{"formula": "Ir8V", "sg": "I4/mmm", "case": "neutral vanadium-on-Ir antisite defect (next to 11 Ir and 1 V), supercell size: 27 atoms", "xc": "r²SCAN", "N(E) within ~0.4 eV of EF [states/eV per atom]": 0.887}
{"formula": "In3PtSc4", "sg": "P4/mmm", "case": "neutral Sc vacancy (12-fold site), supercell size: 32 atoms", "xc": "r²SCAN", "N(E) within ~0.4 eV of EF [states/eV per atom]": 0.719}
{"formula": "MgSc14Hf", "sg": "P4/mmm", "case": "neutral Sc vacancy (site 4 of 5), 32-atom cell", "xc": "PBEsol", "N(E) within ~0.4 eV of EF [states/eV per atom]": 1.707}
{"formula": "InPd2Sr", "sg": "P6_3/mmc", "xc": "HSE12", "N(E) within ~0.4 eV of EF [states/eV per atom]": 0.368}
{"formula": "Al3PtCa2", "sg": "P6_3/mmc", "case": "neutral Ca vacancy, supercell size: 36 atoms", "xc": "HSE06", "N(E) within ~0.4 eV of EF [states/eV per atom]": 0.311}
{"formula": "Zr5Ru6Al", "sg": "C2/m", "case": "Ta substituting for Zr (site 3 of 3), 1 in 10", "xc": "HSE06", "N(E) within ~0.4 eV of EF [states/eV per atom]": 0.153}
{"formula": "SnPtTi6", "sg": "Pm-3", "case": "neutral Sn vacancy, supercell size: 32 atoms", "xc": "EV93", "N(E) within ~0.4 eV of EF [states/eV per atom]": 1.286}
{"formula": "Ta3Mg5N8", "sg": "R-3m", "case": "neutral Mg vacancy (site 1 of 3), supercell size: 32 atoms", "xc": "r²SCAN", "N(E) within ~0.4 eV of EF [states/eV per atom]": 0.014}
{"formula": "InLa2SrN", "sg": "P2/m", "case": "Pb incorporated on the In sublattice, 1 in every 6 substituted", "xc": "PBEsol", "N(E) within ~0.4 eV of EF [states/eV per atom]": 0.556}
{"formula": "Co3Ag2Cu3", "sg": "Cm", "case": "neutral Cu vacancy (next to 2 Ag, 6 Co and 4 Cu), 24-atom cell", "xc": "HSE06", "N(E) within ~0.4 eV of EF [states/eV per atom]": 0.271}
{"formula": "Nb13Rh3", "sg": "Amm2", "case": "Ag substituting for Rh (next to 12 Nb and 2 Rh), 1 in 6", "xc": "BLYP", "N(E) within ~0.4 eV of EF [states/eV per atom]": 0.881}
{"formula": "trinickel phosphide", "sg": "P1", "case": "O incorporated on the P sublattice, 1 in every 8 substituted", "xc": "r²SCAN", "N(E) within ~0.4 eV of EF [states/eV per atom]": 0.694}
{"formula": "Y2Pd6P3", "sg": "P31m", "case": "Hf substituting for Y, 1 in 6", "xc": "HISS", "N(E) within ~0.4 eV of EF [states/eV per atom]": 0.366}
{"formula": "In2Y6O", "sg": "Fm-3m", "case": "neutral In vacancy, supercell size: 36 atoms", "xc": "HSEsol", "N(E) within ~0.4 eV of EF [states/eV per atom]": 0.781}
{"formula": "Ga2Sn4BiAs", "sg": "I-4", "xc": "LDA", "N(E) within ~0.4 eV of EF [states/eV per atom]": 0.157}
{"formula": "hexagonal WC", "sg": "P-6m2", "case": "Ru substituting for W, 1 in 18", "xc": "OFR2", "N(E) within ~0.4 eV of EF [states/eV per atom]": 0.132}
{"formula": "PtPdCaGe2", "sg": "I-4m2", "case": "neutral Ca vacancy, supercell size: 25 atoms", "xc": "HSE06", "N(E) within ~0.4 eV of EF [states/eV per atom]": 0.403}
{"formula": "MnMo6Te6", "sg": "C2/m", "case": "neutral Mo self-interstitial, supercell size: 26 atoms", "xc": "rVV10", "remark": "not the ground state; doubtful", "N(E) within ~0.4 eV of EF [states/eV per atom]": 0.490, "degree of spin polarisation around EF [%]": -4.38, "total spin magnetic moment of the cell [μB]": 6.154, "highest spin magnetic moment among all atomic sites [μB]": 3.517}
{"formula": "LaSc2Rh9", "sg": "C2/m", "xc": "HSE06", "N(E) within ~0.4 eV of EF [states/eV per atom]": 0.660}
{"formula": "In3AgAuPdY3", "sg": "P3", "xc": "PBEsol", "N(E) within ~0.4 eV of EF [states/eV per atom]": 0.452}
{"formula": "MoHf4C3N2", "sg": "R-3m", "case": "neutral C vacancy (next to 6 Hf), supercell size: 30 atoms", "xc": "SG4", "N(E) within ~0.4 eV of EF [states/eV per atom]": 0.308}
{"formula": "Ni4IrNb", "sg": "F-43m", "case": "neutral Ni vacancy, supercell size: 24 atoms", "xc": "HSE03", "N(E) within ~0.4 eV of EF [states/eV per atom]": 0.461, "degree of spin polarisation around EF [%]": -8.47, "highest spin magnetic moment among all atomic sites [μB]": 1.002}
{"formula": "Al2CoIr2MnTi2", "sg": "P-4m2", "xc": "PBEsol", "N(E) within ~0.4 eV of EF [states/eV per atom]": 0.504, "degree of spin polarisation around EF [%]": 19.63, "highest spin magnetic moment among all atomic sites [μB]": 0.296}
{"formula": "TiHfN2", "sg": "R3m", "xc": "HSE03", "N(E) within ~0.4 eV of EF [states/eV per atom]": 0.306}
{"formula": "YIrAsO", "sg": "P4/nmm", "case": "Rh substituting for Ir, 1 in 8", "xc": "r²SCAN", "N(E) within ~0.4 eV of EF [states/eV per atom]": 0.302}
{"formula": "Ti5Se4", "sg": "I4/m", "case": "Na incorporated on the Ti sublattice (7-fold site), Na doping level: 20%", "xc": "r²SCAN+D3(BJ)-ATM", "N(E) within ~0.4 eV of EF [states/eV per atom]": 0.755}
{"formula": "GaRh5Y6", "sg": "C2/m", "case": "neutral C interstitial, supercell size: 24 atoms", "xc": "HSE06", "N(E) within ~0.4 eV of EF [states/eV per atom]": 0.398}
{"formula": "Cu2AgPt9", "sg": "P4/mmm", "xc": "r²SCAN", "N(E) within ~0.4 eV of EF [states/eV per atom]": 0.794}
{"formula": "W3Ta2C5", "sg": "Amm2", "case": "neutral Ta vacancy, supercell size: 30 atoms", "xc": "r²SCAN", "N(E) within ~0.4 eV of EF [states/eV per atom]": 0.414}
{"formula": "Ti6C2N", "sg": "P4_2/mnm", "xc": "vdW-DF-C09", "N(E) within ~0.4 eV of EF [states/eV per atom]": 0.620}
{"formula": "Al3PtCo2Zr3", "sg": "P-62m", "case": "Rh incorporated on the Co sublattice, 1 in every 6 substituted", "xc": "optB88-vdW", "N(E) within ~0.4 eV of EF [states/eV per atom]": 0.592}
{"formula": "In8Cu4Ca", "sg": "C2/m", "case": "neutral In vacancy (site 4 of 4), supercell size: 26 atoms", "xc": "r²SCAN", "N(E) within ~0.4 eV of EF [states/eV per atom]": 0.322}